Crystal, System, Functional, Remark, Log10 of the rate constant of the reaction from the adsorbed state in s⁻¹ (250 °C)
alpha-cristobalite SiO2(101) with 4.9 surface NH2 sites/nm², "reaction aniline → NHPh* + H* (by N-H scission, opening one of the surface's Si-O bonds), 1.63 nm² cell, gas at 10 Pa", transition-state theory on ωB97M-V//r2SCAN+rVV10, "r2SCAN+rVV10 missed its lab check on sticking probabilities; the slab has a lower form; the surface is metastable, as it has a lower form; with estimated vibrations", -9.3